At the SevenNet-0 (machine-learned potential) level, monoclinic BiSb3S2Se2Te2 in Cm (remark: doubtful: it includes the strain energy of another functional's geometry) shows a Sb2SSeTe–Bi2SSeTe mixing energy (C2/m endmembers as reference) of -0.946 meV/atom.